Computed values

S at the Σ75 (3 -4 0)/(2 -11 10) 52.2° asymmetric GB in CsCl-type RuAl, lowest-energy configuration from the search, coverage 3.0 nm⁻² / r2SCAN (remark: not checked against measurements; the solute changed the boundary's structure) / segregation energy from its most stable site in bulk RuAl (negative if bound) (mean per solute atom): -3.96 eV